First-principles data

compound & system & functional & remark & result \\
\hline
Co(EtCp)2 adsorbed on α-cristobalite SiO2(101) with 4.9 single silanols per nm² & adsorbed as the whole molecule, 0.61 per square nanometre & r2SCAN+rVV10 & - & shortest adsorbate-surface C(ads)···H(surf) contact (non-bonded) 2.21 Å; largest Co-C bond length change upon adsorption -0.021 Å; largest Δd(C-C) on adsorption 0.014 Å \\
3-hexyne adsorbed on amorphous Si3N4 with 4.3 NH2 and 4.3 NH per nm² & adsorbed as the whole molecule, 0.86 per square nanometre & r2SCAN+rVV10 & one small patch, and a learned potential made the glass; the surface is metastable, as it has a lower form; at best metastable, as a reacted form is lower in r2SCAN+rVV10 & shortest adsorbate-surface C(ads)···H(surf) contact (non-bonded) 2.42 Å \\
CO adsorbed on CH$_{3}$-terminated Si(111), with one CH$_{3}$ on each top Si atom & adsorbed as the whole molecule, 0.87 per square nanometre & r2SCAN+rVV10 & - & shortest adsorbate-surface C(ads)···H(surf) contact (non-bonded) 2.82 Å; largest C-O bond length change upon adsorption 0.000 Å \\
iPrCpH adsorbed on hydroxylated α-Al2O3(0001), with 15.3 bridging OH per nm² & adsorbed as the whole molecule, 0.73 per square nanometre & r2SCAN+rVV10 & - & shortest adsorbate-surface C(ads)···H(surf) contact (non-bonded) 2.28 Å \\